crystal  symmetry  system  method  remark  result
a-InGaZnO4 (cooling rate 270 K/ps)  -  In atom (bonded to 5 O at 2.07 to 2.21 Å), quenched, defect-free, sample ID 7  r²SCAN  such values missed their lab check, which had only other elements; a learned potential made the glass  C_Q (e²qQ/h) of ¹¹⁵In 131 MHz; asymmetry parameter η of the electric field gradient tensor 0.36
hydroxyl-covered (0001) face of alpha-Al2O3 with 15.3 bridged OH groups/nm²  -  band of the rock of CH3 bonded to N (the 3rd highest in wavenumber of 3 such; 2 modes per cell) at the reacting site after the step O-H* + SiMe2(NMe2)2 → O-SiMe2(NMe2)* + HNMe2, in-plane cell area of 1.4 nm²  rev-vdW-DF2  not checked against measurements; the product may have lower forms  out-of-plane IR intensity per cell 0.0 km/mol
OH/H-terminated Ge(100)-(2×1) (one of each per dimer, all OH on the same side of the dimer row)  -  band of the Ge-H stretch of GeH bonded to three Ge (4 modes per cell), in-plane cell area of 1.3 nm²  PBEsol  -  ω_harm (intensity-weighted mean) 2009 1/cm
a-InGaO (In:Ga = 2:1)  -  O vacancy (charge +1; the missing O was bonded to 2 In and 1 Ga; nearest metals Ga at 1.8 Å, In at 2.2 Å, In at 2.6 Å, In at 3.2 Å and In at 3.4 Å)  r²SCAN  not checked against measurements; a learned potential made the glass; it may ionize in a larger cell; this form is never the stable one in HSE06  RMS field spread σ_B of the whole In, Ga and H EPR hyperfine pattern about its center of gravity 101.5 mT; RMS field spread σ_B of the whole In, Ga and H EPR hyperfine pattern about its center of gravity (largest single-nucleus contribution excluded) 60.3 mT; spin participation ratio (as a fraction of a cell of about 180 atoms) 0.056
gas-phase dissociative ionization e⁻ + HfBr(NMe2)2 → Hf(NMe2)2⁺ + Br + 2 e⁻  -  -  B2GP-PLYP-D3(BJ)//ωB97X-D3(BJ)  not checked against measurements  thermochemical reaction threshold ΔE(0 K) 10.30 eV
interstitial F at the (101) twin boundary in C54 TiSi2  -  one solute atom per 0.80 nm², with a the shortest axis and c the longest  r²SCAN  not checked against measurements; the host has moments that may be an artifact  effect of solute on work of separation, per solute atom, Rice-Wang (positive = cohesion-enhancing, negative = embrittling), ground-state solute site on either fracture surface -4.18 eV; change in work of separation per unit area (solute at its most stable site on either fracture surface) -0.83 J/m2; surface segregation energy from an interstitial site in bulk TiSi2, solute at its most stable site on either fracture surface (negative if bound) -4.50 eV
amorphous SiOCN with 11% H (modelled as Si40O40N18C10H14)  -  reaction Si-C + HF → Si-F + H-C of one molecule with one Si-C bond, at one 1.98 Å bond picked for a low product, with the attacked Si bonded to 3 O and 1 C, and the leaving C to 2 H and 2 Si at angles of 101°, 102° and 140° to the bond  PBE0-D3(BJ) on r²SCAN+rVV10 geometries  the same calculation in r2SCAN+rVV10 missed its lab check on reaction energies; the glass is a bond-switching model  reaction energy ΔE referenced to the isolated molecule and the bare glass, negative if favorable -3.56 eV
polar o-Hf0.5Zr0.5O2 co-doped on the cation sublattice with In (12.5%) and Ta (12.5%)  -  stress-free, one SQS (Hf12Zr12In4Ta4O64), homogeneous switching, polar layers become spacers and spacers become polar  HSE06 on r²SCAN+rVV10 geometries  -  calculated E_gap (at the transition state) 5.59 eV
bare m-ZrO2(001) surface  -  etch step *Zr + *OH + HF(g) → *Zr-F + H2O(g) (HF turning OH into H2O; once the site has reacted with 1 HF), surface area of 1.07 nm² per cell  r²SCAN+rVV10  not checked against measurements; a better way to the gas may need less; the surface is metastable, as it has a lower form  energy of the desorbed gaseous product relative to its adsorbed state 1.82 eV
alpha-quartz SiO2  P3221  B on Si's site next to Ge on Si's site, charge 0, spin 1/2, about C1 symmetry, nucleus: Si with 4 O at 1.61 to 1.62 Å, 4.35 Å from the atom with the most spin  PBEsol on HSE06 geometries  -  integrated spin magnetization in the atom's Voronoi volume 0.000 electrons
gas-phase reaction AlH(CH3)Cl → AlH(CH3) + Cl  -  -  rev-vdW-DF2//PBE0-D3(BJ)  not checked against measurements  Δ_rH(298 K) 491.3 kJ mol⁻¹
Si3N4/GaN(1-100) interface  -  N atom (bonded to 1 H at 1.02 Å and 3 Ga at 1.90 to 1.94 Å; 1.0 Å into the GaN from the interface) in a stack  HSE06 ΔSCF  atoms' shifts narrowly missed their lab check; one small model of the interface  core-level shift (CLS) of N 1s from its mean binding energy at interior sites of the GaN 0.54 eV
clean Si(001)-(2×1)  -  reaction AsH2C(CH3)3(g) → AsHC(CH3)3* + H* (dissociative adsorption; AsHC(CH3)3 goes to the Si atom and H to the Ge atom) at the two atoms of one dimer (bare Si and bare Ge), A = 2.36 nm² per surface cell  rev-vdW-DF2//r²SCAN+rVV10  r2SCAN+rVV10 missed its lab check on barriers  ΔE‡ (from the adsorbed state) 0.70 eV; apparent activation energy (TS relative to the separated reactants) -0.67 eV; reverse barrier 1.20 eV
N vacancy near the interface of Si3N4 on the polar faces of Al0.25Ga0.75N  -  interface 2 between Al0.25Ga0.75N (N face, (000-1)) and amorphous Si3N4, 3.7 Å into the Si3N4, 3 Si nearest neighbours  TASK  one site in one model; a metastable level in HSE06; includes a wider rearrangement of the stack; the defect moves or rebonds away from this site; not converged with the cell's size; the same calculation in HSE06 missed its lab check  +3/+2 trap level above the Al0.25Ga0.75N valence band edge 2.08 eV
fcc Ir(100) under a thin melt-quenched Al2O3 layer  -  layer of 51 atoms per nm², mean of 2 samples, 118 Å² surface cell  r²SCAN  a learned potential made the layer  d_Ir-Al (mean, added atom–substrate bonds) 2.84 Å; d_Ir-O (mean, added atom–substrate bonds) 2.18 Å
tBuCOOH adsorbed on amorphous Si3N4 with 4.3 NH2 and 4.3 NH per nm²  -  intact molecule, surface coverage 0.86 nm^-2  r²SCAN+rVV10  one small patch, and a learned potential made the glass; the surface is metastable, as it has a lower form  shortest H-bond distance r(H···N), adsorbate O-H donor 1.61 Å; largest O-H bond length change upon adsorption 0.074 Å; largest C-O bond length change upon adsorption -0.036 Å; maximum change in C–C bond length upon adsorption 0.010 Å